Computed values

Within GGA-PBE, 60 nm-grained copper with Σ5(310) coincidence site lattice boundaries and an addition of 0.22% yttrium is found to have a host-metal activation energy in the covered boundary of 0.986 eV and a ΔE_seg of -2.18 eV.